Simulation summary

Within DFT-r2SCAN, a germanium-on-tin substitution in Ni2SnAs (space group Pmmn) (1-in-8 replacement) is found to have a lattice parameter along the a axis of 3.746 Å, a b-axis lattice constant of 5.049 Å, a c-axis lattice parameter of 6.438 Å, an average distance from the dopant site to its 6 nearest neighbors of 2.501 Å and a lattice volume change on a per-atom basis of -1.206 %.

A niobium-on-tin substitution in fluorite-type PtSn2 (1-in-16 replacement) was studied in DFT-r2SCAN, where its lattice parameter along the a axis equals 6.458 Å, its average distance from the dopant site to its 4 nearest neighbors equals 2.679 Å and its lattice volume change on a per-atom basis equals -1.033 %.

Within MEAM (force field), Co2Ni4Al9 (space group R3) is found to have a Voigt–Reuss–Hill shear modulus of 56.81 GPa, an E_Hill of 146.9 GPa, a highest Gamma-point phonon wavenumber of the calculated cell of 475.4 1/cm, a mixing enthalpy with respect to P-3m1 Co2Al3 and P-3m1 Ni2Al3 of 26.42 meV per atom, a Poisson's ratio νH in the Hill approximation of 0.293 and a vL (polycrystal) of 6.407 km s⁻¹.

Within r2SCAN+D3(BJ), the AgCuAl2Se4(100) surface (space group I-42m) (d_slab = 5.6 Å) (remark: doubtful: it includes the strain energy of another functional's geometry) is found to have a surface formation energy of 1.07 J/m^2.

Within MACE-MPA-0 (machine-learned potential), a neutral palladium-on-cobalt antisite in CoPdGe4 (space group R-3m) (24 atoms per supercell, pure elements as reference) is found to have an E_f of 0.05 eV.

Y8Ti (space group I4/mmm) was studied in DFT-PBEsol, where its average volume per atom equals 28.9 A^3/atom.

ZnGaBi (space group F-43m) was studied in DFT-PBEsol, where its Voigt–Reuss–Hill shear modulus equals 22.12 GPa, its E_Hill equals 58.37 GPa, its elastic stiffness constant C11 equals 99.16 GPa, its elastic stiffness constant C12 equals 31.19 GPa, its elastic stiffness constant C44 equals 16.48 GPa and its Poisson's ratio νH in the Hill approximation equals 0.319.

A neutral Rb interstitial in Rb2CrF6 (space group Fm-3m) (36-atom cell, from the pure elements) was studied in optB88-vdW (remark: doubtful: it includes the strain energy of another functional's geometry), where its E_f equals -3.55 eV.